Calculated properties

Formula; Space group; System; Functional; Result
Fe5B2; C2/c; (111) surface; r2SCAN+rVV10; surface energy γ 2.9 J m⁻²
Sr₃Ga₂As₄; C2/c; -; perturbation theory (r2SCAN); ion-clamped dielectric constant passed to AMSET 9.2
CoRu3; P63/mmc; -; LDA; "density ρ 12.27 g/cm^3; energy relative to competing phases 36 meV/atom; density of states at the Fermi energy 0.93 per eV per atom"
trigonal barium silicide; P3̄m1; -; r²SCAN; "ρ(300 K) for 8 nm × 8 nm wire (r2SCAN, SOC-corrected where applicable) 58.2 μΩ cm; Drude relaxation time at 300 K 12.7 fs; phonon-limited resistivity at 77 K from the Ziman formula (r2SCAN, including any spin-orbit correction) 4.02 μΩ cm; intraband plasma energy at the r2SCAN level 3.45 eV; d ln ρe-ph/dT at T = 300 K (r2SCAN, SOC-corrected where applicable) 0.386 % per K; resistivity anisotropy ρ_max/ρ_min (r2SCAN, with any spin-orbit correction) 1.74"